Calculated properties

Task: estimate the ωB97X-D3(BJ) result for the gas-phase protolysis Rh(C2H4)2Cp + CH3SH → Rh(C2H4)2(CH3S) + CpH.
Answer: Rh–S internuclear separation for the new bond in the first-listed product 2.24 angstrom, Mayer bond order of the new Rh-S bond in the first product 0.86, Hirshfeld charge q(Rh) in the first product 0.28 e, new H–C bond length in the second product 1.11 angstrom and Mayer bond index for the H-C bond formed in the second product 0.92